Simulation summary

At the LDA level, MgBe2Hg9S6Te6 (space group Cm) (remark: doubtful: it includes the strain energy of another functional's geometry) shows a BeHg₃S₂Te₂–MgHg₃S₂Te₂ mixing energy (R3m endmembers as reference) of -7.881 meV per atom.